potassium ditungstate(010) slab in P21/c, 13.7 Å thick film by HSE12s => theoretical band gap 3.9 eV